Computed values

Calculations on an O atom (bonded to 3 Ga; 2.83 Å from the defect) at an O vacancy holding one H (charge -1; as H on metal; the missing O was bonded to 1 In and 2 Ga; nearest metals In at 1.8 Å, Ga at 2.0 Å, Ga at 2.2 Å, Ga at 3.3 Å and Ga at 3.5 Å) in amorphous indium gallium oxide with an atomic In:Ga ratio of 1:5 with r²SCAN (remark: such values missed their lab check; a learned potential made the glass; metals trap two of the electrons, and in HSE06 such forms are almost never as stable as charge +1) yield a ¹⁷O quadrupole coupling constant (C_Q) of 5.60 MHz and an EFG asymmetry parameter η of 0.16.